Simulation summary

amorphous In-Ga-Zn oxide (In:Ga:Zn = 1:3:2), H atom (neighbours Ga at 1.81 Å (which has 4 O), In at 2.00 Å (5 O), In at 2.30 Å (5 O); nearest O at 2.40 and 2.40 Å) at an O vacancy holding two H (charge +2; as one H on metal and a hydroxyl; the missing O was bonded to 2 In and 1 Ga; nearest metals Ga at 1.9 Å, In at 2.1 Å, In at 2.2 Å, Ga at 3.2 Å and Ga at 3.2 Å) | HSE06 on r2SCAN geometries (remark: such values missed their lab check, which had only other elements; a learned potential made the glass) | electric quadrupole coupling constant C_Q of the ²H nucleus: -0.033 MHz | quadrupolar asymmetry parameter η_Q: 0.60
reaction Ti(N(CH3)2)4* → Ti(CH3NCH2)(N(CH3)2)3* + H* on Si-terminated C54-TiSi2(111) precovered with 17.6 Ti per nm², lateral cell area: 1.82 nm² | RPBE//rev-vdW-DF2 (remark: the barrier may be too high, as the path starts above the reactants' lowest state; the program warned about an electronic state) | apparent activation energy relative to the gas-phase reactant: 0.22 eV
Mo(PF3)6(ads) → Mo(PF3)5(ads) + PF3(ads) on Mo3Si(110) with Si termination | harmonic transition-state theory on r2SCAN+rVV10//rev-vdW-DF2 (remark: the same calculation in rev-vdW-DF2 missed its lab check on barriers) | decadic logarithm of the forward rate coefficient in s⁻¹ at 200 °C: -1.7 | decadic logarithm of the forward rate coefficient in s⁻¹ at 300 °C: 0.9 | decadic logarithm of the forward rate coefficient in s⁻¹ at 400 °C: 2.8 | log10 of the reactive sticking coefficient at 300 °C: -12.2
o-HfO2 in Pca2_1, Sr_Hf | r2SCAN with HSE06 band edges + a polaron self-interaction correction | zero-phonon line for electron capture in charge state -1: 4.77 eV | Franck–Condon relaxation energy on electron trapping by the -1 charge state: 1.37 eV | mean phonon energy E_ph for capture of an electron by the -1 charge state: 65 meV | lower-bound estimate of the Huang–Rhys parameter S for electron trapping in charge state -1: 21.0 | classical CC-diagram barrier to nonradiative electron trapping by a defect of charge -1: 2.10 eV | 300 K emission peak width (FWHM) for capture of a CBM electron by the -1 charge state: 0.76 eV
monolayer of NbOCl2 isostructural with NbOI2, under -4% biaxial strain, relaxed from a polar initial structure | r2SCAN+rVV10 (remark: not checked against measurements; it has no polar well) | Nb-O distance (Nb with 6 neighbors): 1.87 Å | shortest Nb–Cl bond length for 6-coordinate Nb: 2.44 Å | longest Nb–Cl bond length (6-fold coordinated Nb): 2.52 Å
bare Si(100), with buckled dimers (p(2×2)), O atom (bonded to H and C) of intact adsorbed HCOOH, coverage 0.85 per nm² | HSE06 ΔSCF on r2SCAN+rVV10 geometries (remark: not checked against measurements; at best metastable, as a reacted form is lower) | O 1s core-level shift with respect to the O atom bound to H and C in gaseous HCOOH: -3.69 eV
solid Al(NMe3)H3, molecular crystal, space group R3m, 1 formula unit per primitive cell, hypothetical packing copied from the Ga analogue | PBE0-D4//rev-vdW-DF2 (remark: the same calculation in rev-vdW-DF2 missed its lab check on differences between like compounds; melting and decomposition are ignored; this method overstates metal-organics' vapor pressures, on average over tenfold; the crystal has an imaginary mode) | log10 of the 0 °C saturation vapor pressure in Pa: 1.1 | log10 of the 25 °C saturation vapor pressure in Pa: 2.1 | log10 of the 50 °C saturation vapor pressure in Pa: 2.9 | log10 of the 100 °C saturation vapor pressure in Pa: 4.2 | T_sub at a vapor pressure of 1 Torr: 299 K
SnCl4 on an isolated monolayer of MoS2, molecularly adsorbed at 0.72 per nm² | r2SCAN+rVV10 | Bader charge on the adsorbate (net, positive for electron loss): -0.01 e | adsorption-induced change in vacuum level, ΔE_vac: -0.01 eV
BN adsorbate on Mo(321) | rev-vdW-DF2 | shortest interfacial B–Mo bond, adsorbate B to surface Mo: 2.20 Å | shortest interfacial N–Mo bond, adsorbate N to surface Mo: 2.05 Å | B-N bond length of the adsorbed species: 1.41 Å
gaseous CoH(chd), name: (1,3-cyclohexadiene)hydridocobalt | B2GP-PLYP-D3(BJ)//ωB97X-D3(BJ) (remark: not checked against measurements; spin-contaminated; a ground state's spin is unsure) | AEA: 0.66 eV
CH3C(CH3)(O)N* dissociation to CH3C(CH3)N* + O* at the (111) surface of copper | r2SCAN+rVV10//rev-vdW-DF2 (remark: the same calculation in rev-vdW-DF2 missed its lab check) | activation energy (E_a) relative to the adsorbed reactant state: 0.18 eV
hydroxylated α-cristobalite SiO2(101) (single silanols, 4.9 OH/nm²), band of the Si-O stretch of OH bonded to Si (mixed with the bend of OH bonded to Si; one mode per cell) at the reacting site after the step O-HfCl3* + H2O → O-HfCl2(OH)* + HCl (earlier: HfCl4 binds at O-H and loses Cl as HCl), A_cell = 1.6 nm² | rev-vdW-DF2 (remark: the product may have lower forms) | bond length averaged over the stretching bonds: 1.628 Å
otherwise H-covered Si(001) with a (2×1) reconstruction, reaction SiH3CH3(g) → SiH3* + CH3* (dissociative adsorption) at the two atoms of one dimer (bare Ge and bare Ge), lateral cell area of 2.36 nm² | r2SCAN+rVV10 (remark: not checked against measurements) | reactant adsorption energy (negative if bound): -0.48 eV | reaction energy from separated reactants to product: -1.73 eV
HfO2 on (001) Si with a nitrided SiO2 IL, Si atom (bonded to 4 Si at 2.31 to 2.47 Å; 0.0 Å from the defect's centre; 0.5 Å into the Si from the Si/SiO2 interface at the channel's upper face) at a Si dangling bond (backed by three Si) (charge -1; 0.5 Å into the Si from the Si/SiO2 interface at the channel's upper face) in a stack | PBEsol ΔSCF on HSE06 geometries (remark: atoms' shifts narrowly missed their lab check; one small model of the interface; the frozen core made Si's shifts 12% too large in test molecules) | Si 2p XPS chemical shift from the mean binding energy inside the defect-free silicon: -0.81 eV | Si 2p binding energy shift due to initial-state effects, relative to the line averaged over the silicon interior before the defect is introduced: -0.86 eV | Si 2p final-state shift, referenced to the mean peak position in the interior of the pristine Si: 0.05 eV
an N dangling bond (backed by two Ga and one Al) near the interface of Si3N4 on the polar faces of Al0.25Ga0.75N, 1.0 Å into the Al0.25Ga0.75N from interface 2, the N face, (000-1), of Al0.25Ga0.75N against Si3N4, total charge 0, reaction: N-H + H′2 → N-H′ + HH′ | HISS + transition-state theory with a kT/h prefactor (remark: one path at one site in one model; an end point may not be fully relaxed; more than one step, with one saddle converged; not checked against measurements) | base-10 logarithm of the zero-point-corrected forward rate in s⁻¹ at 125 °C: -8.2 | base-10 logarithm of the zero-point-corrected forward rate in s⁻¹ at 400 °C: 0.6
CO2 adsorbed on TiN(111), with a full layer of NH in the places of the next N, coverage 1.08 per nm², intact | r2SCAN+rVV10 (remark: an idealized termination; at best metastable, as a reacted form is lower in r2SCAN+rVV10) | E_def,surf: 0.02 eV | adsorbate deformation energy: 0.00 eV | interaction energy of adsorbate and substrate frozen in their adsorbed geometries: -0.21 eV | nonlocal dispersion component of E_ads: -0.13 eV | change in zero-point energy upon adsorption: 0.01 eV | highest harmonic vibrational frequency of the adsorbate: 2402 cm⁻¹
clean CoSi2(111) with the surface stacking sequence Si/Co/Si, surface Si atom (bonded to H, 3 Co and 2 Si, and to Al of the adsorbate; level with the adsorbate-free surface's top heavy atom) beside reacted AlH3(NMe3) (split into C3H11AlN (on Co and Si) and H (on Co)), 0.91 nm⁻² coverage | PBEsol ΔSCF on r2SCAN+rVV10 geometries (remark: its lab check passed, but had no case like this; other products may be lower) | BE(Si 2p3/2) relative to the Fermi edge with single-line experimental calibration: 99.52 eV | ΔBE(Si 2p3/2) vs. the substrate peak: -0.05 eV
gaseous AlH(NiPr2)⁻, singlet, anion of: (diisopropylamido)hydridoaluminium | ωB97X-D3(BJ) | distance from the aluminum centre to a ligand hydrogen atom: 1.702 Å | internuclear separation R(Al–N): 1.873 Å | H–Al–N valence angle: 98 degrees
wurtzite AlN in P6_3mc, Cd_Al, ground-state structure at each charge state q | r²SCAN (remark: not checked against measurements) | relaxation volume in charge state -1 with the Fermi level at the valence band maximum: 10.4 Å3 | V_rel (q = -1, E_F = CBM): 3.6 Å3 | biaxial strain coefficient of the formation energy ((001) plane, tensile strain positive) in charge state -1, Fermi energy at the valence-band maximum: -300 meV/% | slope of defect formation energy vs. tensile strain, uniaxial stress along [100], charge -1, Fermi level at the valence band edge: -107 meV/%
gaseous Ga(triaz)3, triaz: 1,3-diisopropyltriazenido | PBE0-D3(BJ) | permanent electric dipole moment: 0.12 D | highest occupied molecular orbital eigenvalue, ε_HOMO: -6.06 eV | theoretical HOMO–LUMO gap: 5.66 eV | E_ZPE: 1615.8 kJ/mol | molar entropy under standard conditions of pressure, 298 K: 884 J/(mol K) | wavenumber of the strongest IR-active mode in the harmonic approximation: 1452 cm⁻¹
the aqueous equilibrium [Pd(OH)4(H2O)2] ⇌ [Pd(OH)5(H2O)]⁻ + H⁺ | ωB97M-V/C-PCM//B3LYP-D4 with no outer waters and a literature proton hydration energy (remark: the same calculation in ωB97M-V/SMD missed its lab check) | −log₁₀ K_a (T = 25 °C): 6.1
reaction Ru(Me-amd)2* → Ru(CH3NC(CH2)NCH3)(Me-amd)* + H* on Ru(10-11), Me-amd: N,N'-dimethylacetamidinate | harmonic transition-state theory on rev-vdW-DF2 (remark: this method missed its lab check on barriers) | decadic logarithm of the forward rate coefficient in s⁻¹ at 200 °C: 11.5 | decadic logarithm of the forward rate coefficient in s⁻¹ at 300 °C: 11.7 | decadic logarithm of the forward rate coefficient in s⁻¹ at 400 °C: 11.9 | log10 of the reverse rate constant in s⁻¹ at 300 °C, per site at unit coverages: 6.8
free-standing (0001)-cut membrane of corundum-structured Ga2O3 (R-3c) comprising 5 cationic layers, orientation given in the axes of a 5.0 × 5.0 × 13.4 Å cell, both faces clean | r2SCAN+rVV10 (remark: not checked against measurements; the k-mesh can miss a band edge) | VBM depth below the mean vacuum level of the two faces: 7.09 eV | E_vac − E_CBM averaged over both faces: 3.58 eV | theoretical VBM–CBM gap (counting any surface states): 3.51 eV
amorphous In-Ga-Zn-O (In:Ga:Zn = 1:1:2), O atom (of a hydroxyl; neighbours Ga at 1.90 Å (which has 4 O), Zn at 2.07 Å (5 O); H at 0.978 Å; 0.98 Å from the defect) at interstitial H (charge +1; as a hydroxyl; nearest metals Ga at 2.4 Å, Zn at 2.6 Å, Zn at 2.8 Å, Ga at 2.8 Å and In at 3.0 Å) | HSE06 on r2SCAN geometries (remark: such values missed their lab check; a learned potential made the glass) | electric quadrupole coupling constant C_Q of the O-17 nucleus: -5.72 MHz | quadrupolar asymmetry parameter η_Q: 0.86